Computed values

6R-tantalum(IV) sulfide, F incorporated on the S sublattice (F<sub>S</sub>) (site 4 of 4), 1 in 16 by SevenNet-0 (machine-learned potential) (remark: doubtful: it includes the strain energy of another functional's geometry) => substitution energy -1.88 eV
SnGeBi<sub>4</sub>Te<sub>8</sub> (Cm), two-dimensional crystal, 1 layer by r2SCAN+D3(BJ) => mean distance to the nearest neighbour 3.016 Å, height between the outermost atoms 11.45 Å, lattice constant a 4.334 Å, lattice constant b 7.512 Å
MgGePAs (I2<sub>1</sub>2<sub>1</sub>2<sub>1</sub>) by PET-MAD-S 1.6 (machine-learned potential) => elastic Debye temperature 336.1 K
InAu<sub>6</sub> (R-3) by PBEsol+SOC => volume 17.5 Å³/atom